Computed values

crystal  space group  system  method  remark  result  observed
Al$_4$Li$_3$NaO$_8$  C2, no. 5  -  PBE  -  hole mass (harmonic mean over directions) 2.745 m_e; energy of mixing from LiAlO2 and NaAlO2 in the P41212 structure 21.37 meV/atom  -
silver(II,III) oxide (Ag$_3$O$_4$)  P2$_1$/c, no. 14  neutral O vacancy (V$_{O}$) (site 1 of 2), 28-atom cell  PBEsol  -  mean outward shift of the defect site's first shell of neighbours -0.188 Å; largest shift of a host atom 0.308 Å  -
Si$_2$CGe  Pmn2$_1$, no. 31  Ga substituting for Si (Ga$_{Si}$) (4-fold site), 1 in 16  PBEsol  -  density of states within about 0.4 eV of the Fermi level 0.159 states/eV per atom  -
alpha-tin monoxide  P4/nmm, no. 129  neutral Sn vacancy (V$_{Sn}$), 32-atom cell, Sn-rich  PET-OMAD-S (machine-learned potential)  doubtful: it includes the strain energy of another functional's geometry  formation energy 2.02 eV  -
cesium hexachlorostannate (Cs$_2$SnCl$_6$)  I4/mmm, no. 139  -  r²SCAN  -  electron effective mass 0.61 electron masses  -
diplatinum silicide (Pt$_2$Si)  I4/mmm, no. 139  (100) facet, 4.0 Å film  PET-OMAD-S (machine-learned potential)  doubtful  surface energy 1.71 J/m²  -
WC-type NbN  P-6m2  (11-20) surface, 5.9 Å film  PBEsol  -  surface energy 3.17 J/m²  -
Al$_2$Hf$_6$CN  C2/m, no. 12  -  PBE  -  density of states within about 0.4 eV of the Fermi level 0.540 states/eV per atom  -
ordered W$_{0.5}$Mo$_{0.5}$O$_3$  Pmn2$_1$, no. 31  2D form, 1 layer  r²SCAN  -  electron effective mass 0.52 electron masses  -
Bi2ScSbSe2Te4  -  sheet  PBE  doubtful  ionization energy 5.44 eV  -
ordered Al$_{0.5}$In$_{1.5}$S$_3$  R3, no. 146  Sn substituting for Al (Sn$_{Al}$), 1 in 4  PBE+D3  doubtful: the moment doesn't fit the electron count, so bands are partly filled on this k-mesh  net spin moment of the cell 0.768 μB; largest spin moment on one atom 0.150 μB  -
GePb3C3Sn  P3m1  -  r2SCAN+rVV10  doubtful: it includes the strain energy of another functional's geometry  formation energy 1.11 eV per atom  -
Ge3Br2I4  P-3m1  neutral I vacancy (site 2 of 2), 36-atom cell  LDA  doubtful: the moment doesn't fit the electron count, so bands are partly filled on this k-mesh  net spin moment of the cell 0.759 μB; largest spin moment on one atom 0.085 μB  -
GaLu$_2$Mg  Fm$\bar{3}$m, no. 225  (110) facet, 7.5 Å film  SCAN  -  work function 3.96 eV  -
NiPdSi$_4$  R$\bar{3}$m, no. 166  neutral Ni vacancy (V$_{Ni}$), 24-atom cell  PBEsol  -  mean outward shift of the defect site's first shell of neighbours -0.056 Å; largest shift of a host atom 0.341 Å  -
Hf5ZrN6  C2/m  Se substituting for N (next to 5 Hf and 1 Zr), 8.33% Se  PBEsol  -  lattice constant a 16.87 Å; lattice constant b 3.238 Å; lattice constant c 5.608 Å; mean distance from the doped site to its 6 nearest neighbours 2.512 Å; change in volume per atom 5.585 %  -
ordered W$_{0.5}$Mo$_{0.5}$Si$_2$  C2/m, no. 12  (100) facet, 3.9 Å film  PBEsol  -  surface energy 2.63 J/m²  -
ordered Ge$_{0.75}$Si$_{0.25}$  R$\bar{3}$m, no. 166  neutral Ge self-interstitial (Ge$_{i}$), 32-atom cell, Si-rich  SevenNet-l3i5 (machine-learned potential)  -  formation energy 2.63 eV  -
RuCo2  P-3m1  -  PBEsol  not the ground state; doubtful  magnetic moment 0.87 μB per atom  -
Ga2CO  P3m1  (11-20) surface, 6.7 Å film  PBE  -  surface energy 1.03 J/m²  -
zirconium pentatelluride (ZrTe$_5$)  Cmcm, no. 63  2D form, 1 layer  r2SCAN+D3(BJ)  -  mean distance to the nearest neighbour 2.888 Å; height between the outermost atoms 5.409 Å; lattice constant a 4.035 Å; lattice constant b 13.70 Å  -
orthorhombic copper germanium selenide  Imm2, no. 44  (010) facet, 17.8 Å film  PBE  -  work function 4.81 eV  -
CrVH  Cm, no. 8  (010) facet, 4.3 Å film  PBE  -  work function 3.69 eV  -
B1 rubidium hydride  -  (110) facet, 16.8 Å film  TPSS  -  ionization energy 3.28 eV  -
NbTa$_2$N$_3$  R32, no. 155  -  WC  doubtful: it includes the strain energy of another functional's geometry  energy of mixing from TaN and NbN in the P-6m2 structure -2.745 meV/atom  -
WZ indium phosphide  -  (11$\bar{2}$0) facet, 6.3 Å film  PBE  -  surface energy 0.56 J/m²  InP (F-43m): surface energy 0.86 J/m² (single crystal, (110) face, indentation bend fracture)
rhombohedral tungsten disulfide  -  2D form, 1 layer  MACE-MPA-0+D3(BJ) (machine-learned potential)  -  cleavage energy 0.54 J/m²  -
BiScO$_2$S  P$\bar{6}$m2, no. 187  neutral antisite Sc on the Bi sublattice (Sc$_{Bi}$), 30-atom cell  PBEsol  -  theoretical widest gap near the Fermi level 1.782 eV; theoretical gap between filled and empty levels 1.782 eV  -
CoFeB  Fmmm, no. 69  -  PBEsol  -  density of states within about 0.4 eV of the Fermi level 0.879 states/eV per atom; spin polarisation near the Fermi level -26.29 %; largest spin moment on one atom 1.747 μB  -
tungsten digermanide (WGe$_2$)  I4/mmm, no. 139  (110) facet, 9.5 Å film  PBE  -  density of states within about 0.2 eV of the Fermi level 0.688 states/eV per atom  -
AlB$_4$N$_3$P$_2$  Cm, no. 8  neutral antisite Al on the P sublattice (Al$_{P}$) (4-fold site), 30-atom cell, from the pure elements  PBEsol  -  formation energy 1.28 eV  -
ordered ReSi$_{0.5}$Ge$_{0.5}$  P2$_1$, no. 4  (100) facet, 9.6 Å film  PBEsol+SOC  -  work function 4.52 eV  -